Simulation summary

formula  symmetry  case  theory  remark  effective mass of electrons [m0]
AlInO3  R-3c  -  r2SCAN+D4  -  0.31
Al2BaHfO6  P4/mmm  at 20 GPa  revTPSS  -  0.48
Mg3S2Se  R3  -  PBE+D3  -  0.23
C2Cs2Pt  P-3m1  ε_[0001] = +3%, uniaxial  PBEsol  -  0.38
scandium aluminate  C2/m  -  LDA  doubtful  1.38
calcium peroxide  I4/mmm  -  PBE+D4  -  1.37
BiClMnS2  C2/m  -  PBEsol  doubtful: the gap is so narrow that the bands may be inverted  0.69
MgZnW2O8  P2  -2.4% uniaxial strain along [001]  PBEsol  -  1.47
BaO6PbSn2  P4/mmm  shear strain of +2.4% between the [100] and [001] directions  PBEsol  -  0.22
Ge5N8Si  Pm  (001) in-plane biaxial strain of +1.5%  SCAN  -  0.28
SnSSe  P3m1  on the lattice of GeSSe  PBE+D3(BJ)  doubtful: the gap is so narrow that the bands may be inverted  0.24
Pb2ZrTiO6  Fm-3m  -  WC  doubtful  0.71